First-principles data

| Formula | Space group | Functional | Directional harmonic mean hole mass ⟨1/m<sub>h</sub>*⟩⁻¹ [m_0] |
|---|---|---|---|
| monoclinic ordered Na<sub>0.5</sub>K<sub>0.5</sub>InO | Cm | optB88-vdW | 0.890 |
| orthorhombic AgNaSc<sub>2</sub>Te<sub>4</sub> | Ima2 | PBEsol | 0.387 |